According to DFT-r2SCAN, interstitial H near the interface of amorphous Al2O3 on β-Ga2O3(-201) (site in a-Al$_2$O$_3$ at 1.1 Å from interface no. 2, bound to 1 O in the +1 state and to 1 Ga in the -1 state) (remark: one site in one model; a metastable level in HSE06; the H stays a proton, with its electrons on the stack's own atoms; the same calculation in HSE06 missed its lab check) has an ε(0/-1) − E$_{VBM}$(β-Ga$_2$O$_3$) of 1.65 eV.